At the r2SCAN-D4//ωB97X-D3(BJ) level, the gas-phase dissociative electron attachment e⁻ + TiCl(OMe)2 → TiCl(OMe) + OCH3⁻ (remark: not checked against measurements) shows a thermochemical threshold at 0 K of 3.17 eV.
At the LAK on r2SCAN geometries level, an O atom (bonded to 4 Zn; 3.75 Å from the defect) at an O vacancy holding two H (charge 0; as two H on metals; the missing O was bonded to 1 In, 1 Ga and 2 Zn; nearest metals Ga at 1.9 Å, Zn at 2.1 Å, Zn at 3.1 Å, In at 3.3 Å and In at 3.4 Å) in amorphous InGaZnO4 quenched at 270 K/ps (remark: such values missed their lab check; a learned potential made the glass; includes a lasting rearrangement of the glass) shows a ¹⁷O quadrupole coupling constant (C_Q) of -2.00 MHz.
At the LAK on r2SCAN geometries level, an O atom (bonded to 4 In; 3.49 Å from the defect) (the lower in coupling of 2 such) at interstitial H (charge +1; as a hydroxyl; nearest metals In at 2.4 Å, In at 2.4 Å, In at 2.8 Å, In at 2.9 Å and In at 3.3 Å) in amorphous In2O3 (a-In2O3) (remark: such values missed their lab check; a learned potential made the glass; the sign means little, as η is near 1) shows a ¹⁷O quadrupole coupling constant (C_Q) of -2.24 MHz.
At the harmonic transition-state theory on optB88-vdW//rev-vdW-DF2 level, the reaction Ir(CH2CHCH2)2(CH2CCH2)* → Ir(CH2CHCH2)2* + CH2CCH2* on Ir(111) (remark: the same calculation in rev-vdW-DF2 missed its lab check on barriers; only an estimate, as no saddle converged; further bonds break past the saddle) shows a log10 of the rate constant of the forward reaction in s⁻¹ at 200 °C of 12.2, a log10 of the rate constant of the forward reaction in s⁻¹ at 300 °C of 12.3, a log10 of the rate constant of the forward reaction in s⁻¹ at 400 °C of 12.3 and a log10 of the backward rate constant in site⁻¹ s⁻¹ at 300 °C and unit coverages of 9.3.
At the ωB97M-V//ωB97X-D3(BJ) level, bond breaking in a free AsF molecule to give neutral As and F atoms (remark: not checked against measurements) shows a bond dissociation energy D_0 of 4.23 eV.
At the rev-vdW-DF2 level, the band of the umbrella of CH3 bonded to C (mixed with the wag of CH2 bonded to C and N; 4 modes per cell) at the reacting site after the step N-H* + Hf(NEtMe)4 → N-Hf(NEtMe)3* + HNEtMe on (0001) face of beta-Si3N4 carrying 6.0 NH2 sites and 6.0 NH sites per nm² (slab model with a cell area of 1.5 nm²) (remark: such values missed their lab check in r2SCAN+rVV10; the product may have lower forms) shows an intensity-weighted band center in the harmonic approximation of 1340 1/cm.
According to HISS, a Si dangling bond (backed by two Si and one O) with added NH2 near the interface of HfO2 on Si(001) (at a depth of 0.5 Å in Si, measured from interface 1 between its upper (001) face and HfO2) (remark: one site in one model; shallow levels aren't counted; a lower structure may be missing) has a charge state stable for all Fermi levels in the Si band gap of 0.00 e.
At the TASK on r2SCAN geometries level, bismuth-doped Si3Ge (P-4m2) with [Bi_Si] = 1.5×10²¹ cm⁻³ (4.17% of that sublattice) (ordered alloy, periodic array of neutral dopants, site beside 2 Si and 2 Ge, at the undoped r2SCAN lattice, site symmetry mm2, no spin-orbit coupling) (remark: not checked against measurements; another form is close in energy, and other methods may prefer it; the sampled k-points may miss some valleys) shows an E_F − E_C (undoped host with the same number of electrons in jellium) of 0.622 eV.
At the r2SCAN+rVV10 level, monoclinic (P21/c) HfO2 with Sc on 3.12% of the cation sites and H on 1.56% of the anion sites (stress-free, one quasi-random Hf31ScO63H cell) shows an ECN of Sc of 6.8, an average length of bonds to Sc of 2.145 Å, an ECN of Hf of 6.7, an average length of bonds to Hf of 2.124 Å, an ECN of O of 3.5 and an average length of bonds to O of 2.126 Å.
According to LAK on r2SCAN geometries, an In atom (neighbours O at 2.09, 2.15, 2.18 and 2.20 Å; nearest metal Ga at 3.23 Å; 1.9 Å from the defect) with the most spin in its sphere at an O vacancy (charge +1; the missing O was bonded to 1 In and 2 Ga; nearest metals In at 1.9 Å, Ga at 1.9 Å, Ga at 2.3 Å, Ga at 3.1 Å and Ga at 3.7 Å) in amorphous In-Ga oxide (In:Ga = 1:2) (remark: a learned potential made the glass; this form is never the stable one in HSE06) has a N_s↑ − N_s↓ in the atom's PAW sphere of 0.073 electrons, a n_p↑ − n_p↓ within the atomic PAW sphere of 0.057 electrons and a d component of the site-projected spin magnetisation (PAW sphere) of 0.013 electrons.
At the ωB97X-D3(BJ) level, gaseous MoH(O)(OH)F2 shows a net dipole moment of 3.20 D.
At the r2SCAN molecular dynamics level, the As primary knock-on atom (PKA) in gallium(III) arsenide (GaAs) in F-43m, No. 216 (PKA bonded to 4 Ga, 144-atom supercell, 0 K, recoil along [0.75 0.4 1], 54° from the direction to a bonded neighbor, impact parameter 1.3 Å relative to the As atom 3.8 Å ahead) shows a greatest distance of the primary recoil atom from its original site for an initial kinetic energy of 15.7 eV of 5.29 Å and a greatest distance of the primary recoil atom from its original site for an initial kinetic energy of 17.2 eV of 5.81 Å.